Crystal	Symmetry	Method	Remark	Result
reaction Ti(CH3CH(CH3)O)3N* → Ti(CH3CH(CH3)O)3* + N* on N/Ti-terminated TiN(100)	-	rev-vdW-DF2	the saddle has no imaginary mode on a rigid slab	Ti-N distance in the transition state (breaking bond) 2.13 Å; net Bader charge on the adsorbate in the transition state -0.80 e; zero-point correction to the forward barrier -0.02 eV
Al(N(CH3)2)(C2H5)* → Al(C2H5)* + N(CH3)2* on the Al-terminated Al3Ti(110) surface	-	RPBE//rev-vdW-DF2	this method puts whole depositions too far uphill	reaction energy (each species adsorbed separately) 0.11 eV
Cu2Al3	P-3m1, trigonal	r2SCAN	not checked against measurements	ballistic conductance per area (across the (0001) plane) 0.543 ×10¹⁵ S/m²; ballistic conductance per area (across the (10-10) plane) 0.565 ×10¹⁵ S/m²; ballistic conductance per area (across the (11-20) plane) 0.558 ×10¹⁵ S/m²; ballistic conductance per area (across the (10-11) plane) 0.559 ×10¹⁵ S/m²; ballistic conductance per area (mean over all planes) 0.540 ×10¹⁵ S/m²
the gas-phase reaction PbH4 → PbH2 + H2	-	transition-state theory on PBE0-D3(BJ)	not checked against measurements	log10 of the high-pressure rate constant in s⁻¹ (200 °C) -3.6; log10 of the high-pressure rate constant in s⁻¹ (300 °C) -0.4; log10 of the high-pressure rate constant in s⁻¹ (400 °C) 1.8